Computed values

| Formula | Space group | Case | Functional | Result | measured |
|---|---|---|---|---|---|
| trigonal YCrTeO6 | P-31c | - | HSE06 | computed bandgap energy 4.63 eV | - |
| Mn3Ni | P63/mmc | - | r2SCAN | shear modulus 65 GPa; Young's modulus 163 GPa | - |
| orthorhombic Fe13Ni3 | Amm2 | - | r2SCAN | shear modulus 70 GPa; Young's modulus 186 GPa | - |
| BiScS3 | R3c | (0001) surface | r2SCAN+rVV10 | surface energy γ 0.69 J m⁻² | - |
| PdSnSe | P213 | - | r2SCAN+rVV10 | ρ 8.06 g/cm³; energy above the convex hull of competing phases 10 meV atom⁻¹; E_coh per atom 4.04 eV atom⁻¹; N(E_F) 0.12 per eV per atom | - |
| RbCd2Cl5 | Cmcm | - | r2SCAN+rVV10 | shear modulus 13 GPa; Young's modulus 34 GPa | - |
| Y4Se3S | Cmmm | (201) surface | r2SCAN | vacuum work function 2.55 eV | - |
| orthorhombic CuIn3As2Se2 | Cmm2 | - | r2SCAN+rVV10 | weighted surface energy of the Wulff shape 0.68 J m⁻²; largest {hkl} Wulff area fraction 49 %; flatness of the minimum-surface-energy crystal shape 1.013; elongation of the equilibrium morphology 1.15; equilibrium crystal shape (ECS) sphericity Ψ 0.94; ΔE_f (5 nm particle) -0.287 eV atom⁻¹ | - |
| orthorhombic ZrIrZn | Cmcm | - | PBEsol | formation energy -0.72 eV atom⁻¹ | - |
| rhombohedral BaCu4As2(10-17) slab | R-3m | - | r2SCAN | vacuum work function 3.70 eV | - |
| Y2Fe17C2 | C2/m | (010) surface, slab: large | learned potential, on a structure that it relaxed and DFT didn't | carbon adsorption energy predicted by a machine-learning interatomic potential on a structure optimised by the potential rather than by DFT 0.78 eV; oxygen adsorption energy predicted by a machine-learning interatomic potential on a structure optimised by the potential rather than by DFT -2.63 eV; E_ads(C) − E_ads(O) from an MLIP (MLIP-relaxed structure, no DFT relaxation) 3.41 eV | - |
| triclinic BaSrLaBiO6 | P-1 | - | DD-r2SCANH with spin-orbit coupling | DD-r²SCANH E_g(min. direct) − E_g(fundamental) 0.38 eV | - |
| tetragonal Zr2TiO6 | P42/mnm | Mn(Zr) | r2SCAN, against HSE06's band edges | position of the defect's donor level below E_CBM 3.59 eV; acceptor level position above E_v 2.10 eV; deepest defect transition level, from the nearer of the VBM and CBM 2.09 eV | - |
| olivine-type Mg2SnS4 | - | - | HSE06 | computed bandgap energy 3.24 eV | band gap 2.05 eV (orthorhombic, approximate) |
| PrNb2Ir2 | I4/mmm | (001) surface | r2SCAN | vacuum work function 2.98 eV | - |
| triclinic Mg8Al8SbO8N7 | P1 | - | r2SCAN | ρ 3.31 g/cm³; energy above the convex hull of competing phases 217 meV atom⁻¹; E_coh per atom 5.17 eV atom⁻¹ | - |
| trigonal ordered Sr0.75Ca0.25Mg2P2O8 | P-3 | - | PBE0 | computed smallest direct band-gap energy E_g,dir 7.51 eV; ρ 2.91 g/cm³; energy above the convex hull of competing phases 8 meV atom⁻¹ | - |
| tetragonal BaAgSF | P4/nmm | - | HSEsol | volume per atom 20.3 Å3/atom | - |
| wolframite InTaO4 | P2/c | - | r2SCAN | ρ 8.23 g/cm³; energy above the convex hull of competing phases -58 meV atom⁻¹; E_coh per atom 6.25 eV atom⁻¹ | - |
| CdInSbTe | Pmm2 | - | HSE06 | computed bandgap energy 0.62 eV | - |
| tetragonal WPd7 | I4/mmm | - | PBEsol | computed bandgap energy 0.00 eV | - |
| Mg16SbS15 | Fmm2 | - | r2SCANh | ρ 2.21 g/cm³; energy above the convex hull of competing phases 89 meV atom⁻¹ | - |
| monoclinic Ag8In7RhTe8Se8(10-1) slab | C2 | - | r2SCAN+rVV10 | surface energy γ 0.43 J m⁻² | - |
| orthorhombic Na2Zn3(011) slab | Immm | - | r2SCAN | surface energy γ 0.55 J m⁻² | - |